DFT results

| formula | symmetry | method | net spin moment [Bohr magnetons per atom] |
|---|---|---|---|
| hexagonal Nb<sub>2</sub>AuC (niobium gold carbide) | P6<sub>3</sub>/mmc | r²SCAN | 0.0 |